First-principles data

Task: estimate the PET-MAD-S 1.6 (machine-learned potential) result for In5AlP4As2 (space group P3m1).
Answer: E_f -0.41 eV per atom

Task: estimate the DFT-PBEsol result for Ba4Zr3PbO12 (space group Im-3m).
Answer: E_f -2.98 eV per atom